Computed values

Task: estimate the DFT-r2SCAN result for the neutral point defect Te_Hg in rhombohedral HgMgTe2 (R3m) (28-atom cell, chemical potentials of the pure elements) (remark: doubtful).
Answer: formation energy 1.6 eV

Q: What does r2SCAN+D3(BJ) give for monoclinic AgTeO3 (C2/m)?
A: The mean distance from Te to its 3 nearest neighbours is 1.897 Å.

Q: What does DFT-r2SCAN give for Au substituting for Ni (site 1 of 3) in Ni7Sn (P-6m2) (1 in 21)?
A: The lattice constant a is 5.125 Å, the lattice constant c is 4.188 Å, the mean distance from the doped site to its 12 nearest neighbours is 2.630 Å and the change in volume per atom is 2.446 %.

Task: estimate the PBEsol+DMFT result for the neutral point defect Va_Mo (next to 8 Mo and 4 Pt) in tetragonal Mo6CoPt (P4/mmm) (supercell size: 32 atoms).
Answer: largest lasting moment of a d shell in the paramagnet 0.460 μB and largest instantaneous moment of a d shell 1.776 μB